First-principles data

We ran CCSD(T)//ωB97X-D3(BJ) on gaseous CH2FCHF2 (name: 1,1,2-trifluoroethane) and found that its vertical ionisation energy (VIE) is 12.93 eV and its IP_ad is 11.60 eV.
We ran ωB97M-V without VV10//ωB97X-D3(BJ) on gaseous Sb(NH2)3 (name: triamidoantimony) (remark: not checked against measurements) and found that its mean static electronic polarisability is 10.6 Å^3.